{"formula": "Ba2TiSnO6", "sg": "P4/mmm", "case": "-1.5% biaxial strain in the (110) plane", "xc": "PET-OMAD-S (machine-learned potential)", "E_strained − E_unstrained [meV/atom]": 6.103, "mean biaxial stress (tension positive) [GPa]": -5.048}